Simulation summary

At the r²SCAN level, Ta5B6 (Cmmm) (at 300 K) (remark: metallic, and in good metals electrons carry most of the heat; the lattice part leaves out scattering by electrons, so may be too high) shows a lattice thermal conductivity (κl) along [100] of 91 W/m·K, a κ_lat (b axis) of 47 W/m·K and a lattice thermal conductivity κl in the c direction of 71 W/m·K. According to r2SCAN+rVV10, Ag2CdSnTe3S (Cm) (at 300 K) has a phonon frequency below which 50% of the heat is carried for a grain size of 100 nm of 27 1/cm and a phonon frequency below which 90% of the heat is carried for a grain size of 100 nm of 75 1/cm. According to r²SCAN, CuGeF₆ (#2) has a nearest-neighbour Ge–F distance of 1.76 Å and a nearest-neighbour Cu–F distance of 1.93 Å. According to HSE06 + spin-orbit coupling, holes in YAB (YAl3(BO3)4) (R32) (remark: The holes are so heavy that they may hop rather than move in bands, which the calculation assumes) has a thermopower at 600 K for a doping level of 1e+18 cm⁻³ of 926 uV/K, a thermopower at 600 K for a doping level of 1e+19 cm⁻³ of 728 uV/K, a thermopower at 600 K for a doping level of 1e+20 cm⁻³ of 530 uV/K and a thermopower at 600 K for a doping level of 1e+21 cm⁻³ of 334 uV/K. At the r²SCAN level, Ag2Cu2TeO6 (C2/m) shows an average on-site force constant of Ag of 100 N/m, an average on-site force constant of Cu of 196 N/m, an average on-site force constant of Te of 650 N/m and an average on-site force constant of O of 207 N/m. At the r²SCAN level, ZnTa₂O₆ (#60) shows a F_vib(50 K) of 67 meV per atom, a F_vib(100 K) of 65 meV per atom, a F_vib(200 K) of 56 meV per atom, a F_vib(298 K) of 39 meV per atom, a F_vib(600 K) of -49 meV per atom and a F_vib(1000 K) of -220 meV per atom. At the r²SCAN level, DyVO4 (I41/amd) shows a cV(298 K) of 0.400 kJ/(kg K). At the r2SCAN+rVV10 level, Mg₃MnTe₄ (#115) (temperature: 300 K) shows a lattice thermal conductivity (κl) along [100] of 10 W/m·K, a κ_lat (b axis) of 10 W/m·K and a lattice thermal conductivity κl in the c direction of 10 W/m·K. At the r²SCAN level, Ga₅P₃Se₂S (#25) shows a Ga-projected ⟨ωph⟩ of 179 1/cm, a P-projected ⟨ωph⟩ of 321 1/cm, a Se-projected ⟨ωph⟩ of 156 1/cm and a S-projected ⟨ωph⟩ of 240 1/cm. At the r²SCAN level, BaGeV₂O₈ (#147) (temperature: 600 K) shows a 50% quantile of the κL-weighted phonon frequency distribution of 86 1/cm and a 90% quantile of the κL-weighted phonon frequency distribution of 398 1/cm. According to HSE06 + spin-orbit coupling, holes in Y₃Ga₅TiO₁₄ (#150) has a thermopower at room temperature for a doping level of 1e+18 cm⁻³ of 667 uV/K, a thermopower at room temperature for a doping level of 1e+19 cm⁻³ of 468 uV/K, a thermopower at room temperature for a doping level of 1e+20 cm⁻³ of 271 uV/K and a thermopower at room temperature for a doping level of 1e+21 cm⁻³ of 83 uV/K. At the r2SCAN+rVV10 level, LaHICl (P63mc) shows a one-dimensional r.m.s. amplitude of vibration of lanthanum atoms at 0 K of 0.036 Å, a one-dimensional r.m.s. amplitude of vibration of hydrogen atoms at 0 K of 0.139 Å, a one-dimensional r.m.s. amplitude of vibration of iodine atoms at 0 K of 0.042 Å and a one-dimensional r.m.s. amplitude of vibration of chlorine atoms at 0 K of 0.058 Å. According to r2SCAN+rVV10, BiTeCl (#186) (remark: without LO-TO splitting) has a maximum zone-center phonon frequency (no LO-TO splitting) of 196 1/cm. According to r2SCAN + spin-orbit coupling, Ag₈Te₃Se (#1) (remark: The undoped crystal's own electrons and holes change the coefficient by 10 μV/K or more up to 10¹⁹ per cm³ at 600 K and up to 10²⁰ at 900 K, and the second set's often at heavier doping and lower temperature too. Those values, of which some even have their sign reversed, hang on the gap, and on giving electrons and holes the same relaxation time. r2SCAN usually makes a gap too narrow. HSE06 gives these bands a gap of 0.56 eV) has an intrinsic thermopower along the third most conductive direction at room temperature of -18 uV/K, an intrinsic thermopower along the third most conductive direction at 600 K of -21 uV/K and an intrinsic thermopower along the third most conductive direction at 900 K of -26 uV/K. At the r²SCAN level, CsAsF4 (P21) shows a largest phonon frequency in the Brillouin zone of 654 1/cm, a frequency of the uppermost LO branch as q → 0 of 652 1/cm, an average phonon frequency of 222 1/cm, a Debye temperature from the first moment of the phonon density of states of 426 K, a largest phonon DOS gap of 84 1/cm and a zero-point energy (ZPE) of 41.3 meV per atom. According to r²SCAN, wakefieldite-(Nd) (NdVO₄) (temperature: 300 K) has a 50% quantile of the κL-weighted phonon frequency distribution of 62 1/cm and a 90% quantile of the κL-weighted phonon frequency distribution of 162 1/cm. According to r2SCAN+rVV10, Cu₃TaTe₂Se₂ (#35) (temperature: 300 K) has a lattice thermal conductivity κL of an individual 100 nm crystallite along the a axis of 2.7 W/m·K, a single-grain lattice thermal conductivity κl (b axis, 100 nm grain) of 2.4 W/m·K and a c-axis lattice thermal conductivity of a single 100 nm grain of 2.3 W/m·K. At the r²SCAN level, thortveitite-type Ca₂As₂O₇ (#12) (remark: has imaginary modes; without LO-TO splitting) shows a maximum zone-center phonon frequency (no LO-TO splitting) of 933 1/cm. At the r2SCAN+rVV10 and r2SCAN level, Mg₂CdSe₃ (#9) (remark: signs depend on the cell's orientation) shows a piezoelectric stress coefficient e31 of 0.14 C/m², a piezoelectric stress coefficient e32 of 0.13 C/m², a piezoelectric stress coefficient e33 of -0.27 C/m² and a piezoelectric stress coefficient e35 of 0.00 C/m². According to r²SCAN, Sr₂Cu₂Zn (#71) has an average volume per atom of 25 A^3/atom. According to r2SCAN + spin-orbit coupling, holes in Rb2SnI6 (Fm-3m) (remark: The undoped crystal's own electrons and holes change the coefficient by 10 μV/K or more up to 10¹⁹ per cm³ at 300 K, up to 10²⁰ at 600 K and up to 10²⁰ at 900 K, and the second set's often at heavier doping and lower temperature too. Those values, of which some even have their sign reversed, hang on the gap, and on giving electrons and holes the same relaxation time. r2SCAN usually makes a gap too narrow. HSE06 gives these bands a gap of 0.56 eV) has a maximum power factor per unit relaxation time (PF/τ) for Seebeck magnitudes ≥ 100 μV/K at room temperature of 7.4 ×10¹⁰ W/(m K² s). According to r²SCAN, LaOBr (#129) has a one-dimensional r.m.s. amplitude of vibration of lanthanum atoms at 298 K of 0.086 Å, a one-dimensional r.m.s. amplitude of vibration of oxygen atoms at 298 K of 0.094 Å and a one-dimensional r.m.s. amplitude of vibration of bromine atoms at 298 K of 0.114 Å. According to r²SCAN, CaTeO3 (P21) has a centre of the most intense infrared absorption band of 690 1/cm, an integrated intensity of the strongest infrared absorption band of 296 km/mol, a sum of infrared (IR) band intensities of 2672 km/mol and a highest infrared-active longitudinal optical mode frequency of 805 1/cm. According to r²SCAN, MgCdO₂ (#8) has a highest linear electro-optical (Pockels) coefficient of 3.86 pm/V, a (n³r)_max of 30.0 pm/V and a highest n³r normalized by the relative permittivity in the field direction of 3.86 pm/V. At the HSE06 + spin-orbit coupling level, electrons in NaTl-type NaIn shows a thermopower at room temperature for a doping level of 1e+18 cm⁻³ of -14 uV/K, a thermopower at room temperature for a doping level of 1e+19 cm⁻³ of -14 uV/K, a thermopower at room temperature for a doping level of 1e+20 cm⁻³ of -15 uV/K and a thermopower at room temperature for a doping level of 1e+21 cm⁻³ of -19 uV/K. At the r2SCAN+U and HSE06 level, NiNb2O6 (P321) (remark: signs depend on the cell's orientation) shows a piezoelectric stress coefficient e11 of 0.03 C/m² and a piezoelectric stress coefficient e14 of 0.95 C/m². At the HSE06 + spin-orbit coupling level, holes in LiCuO (#139) shows a thermopower at room temperature for a doping level of 1e+18 cm⁻³ of 583 uV/K, a thermopower at room temperature for a doping level of 1e+19 cm⁻³ of 386 uV/K, a thermopower at room temperature for a doping level of 1e+20 cm⁻³ of 200 uV/K and a thermopower at room temperature for a doping level of 1e+21 cm⁻³ of 65 uV/K. According to r²SCAN, AgAl3As2Se2 (P-4m2) (at 600 K) has a v_median of heat carriers along the axis of largest κ of 1.6 km s⁻¹ and a median τph (heat carriers, highest-κ direction) of 2.5 ps. At the r²SCAN level, Li₄As₂O₇ (#2) (temperature: 300 K) shows a third-order anharmonic force in classically sampled thermal configurations as a percent of the harmonic force of 17, a percent of heat-carrying phonon scattering due to four-phonon processes of 15 and a wave-like tunneling share of κL in percent of 7. According to r2SCAN + spin-orbit coupling, Pt₂SeS₃ (#12) (remark: The undoped crystal's own electrons and holes change the coefficient by 10 μV/K or more up to 10¹⁹ per cm³ at 900 K, and the second set's often at heavier doping and lower temperature too. Those values, of which some even have their sign reversed, hang on the gap, and on giving electrons and holes the same relaxation time. r2SCAN usually makes a gap too narrow. HSE06 gives these bands a gap of 1.45 eV) has a Seebeck coefficient α (undoped, direction of maximum σ, T = 600 K) of -478 uV/K, a Seebeck coefficient α (undoped, direction of maximum σ, T = 900 K) of -308 uV/K, a Seebeck coefficient α without doping (second most conductive axis, T = 600 K) of -367 uV/K, a Seebeck coefficient α without doping (second most conductive axis, T = 900 K) of -293 uV/K, an intrinsic thermopower along the third most conductive direction at 600 K of -453 uV/K and an intrinsic thermopower along the third most conductive direction at 900 K of -380 uV/K. According to r2SCAN + spin-orbit coupling, holes in LiMgVO₄ (#63) has a thermopower at 600 K for a doping level of 1e+18 cm⁻³ of 728 uV/K, a thermopower at 600 K for a doping level of 1e+19 cm⁻³ of 530 uV/K, a thermopower at 600 K for a doping level of 1e+20 cm⁻³ of 336 uV/K and a thermopower at 600 K for a doping level of 1e+21 cm⁻³ of 167 uV/K. According to HSE06 + spin-orbit coupling, electrons in AgC₃N₂H₆S (#2) has a thermopower at room temperature for a doping level of 1e+18 cm⁻³ of -534 uV/K, a thermopower at room temperature for a doping level of 1e+19 cm⁻³ of -338 uV/K, a thermopower at room temperature for a doping level of 1e+20 cm⁻³ of -153 uV/K and a thermopower at room temperature for a doping level of 1e+21 cm⁻³ of -37 uV/K.